{"compound": "Pt2InTe3", "space_group": "P-3m1", "system": "(0001) surface", "method": "r²SCAN+rVV10", "surface energy [J/m2]": 0.34}